Within SevenNet-l3i5 (machine-learned potential), CaTi2O4 in Cmcm is found to have a bulk modulus K of 175 GPa.
Within HSE03, a (110)-oriented slab of PbZrF6 (~9 Å thick, outermost F replaced by Br) is found to have a theoretical electronic band gap of 4.36 eV.
A two-dimensional (2D) nanosheet of La2GeI2 in R-3m, #166 (2-layer-thick film) was studied in r2SCAN+D3(BJ), where its E_vac − E_CBM equals 4.42 eV.
Within DFT (LDA), a (100) slab of MgCd2S2Se in Imm2, #44 (4.1 Å thick film) (remark: doubtful: it includes the strain energy of another functional's geometry) is found to have a γ_surf of 0.46 J/m^2.
A (100) slab of MnFe2Ni3 in C2/m, #12 (7.4 Å thick film) was studied in r2SCAN+rVV10, where its magnetization M equals 2.06 Bohr magnetons per atom.
Within DFT (LDA), a (10-10) slab of ScPd2AgGa2 in P-3m1, #164 (7.6 Å thick film) is found to have an electronic DOS in a window of about ±0.2 eV centered on the Fermi energy of 0.612 states/eV per atom.
Within DFT (r2SCAN), InAl5P6 in C222 is found to have a unit-cell parameter a of 5.543 Å, a unit cell dimension b of 16.60 Å and a lattice parameter c of 5.542 Å.
A (11-20) slab of KNaPH in P3m1, #156 (12.4 Å thick film) was studied in DFT (LDA) (remark: doubtful: it includes the strain energy of another functional's geometry), where its γ_surf equals 0.40 J/m^2.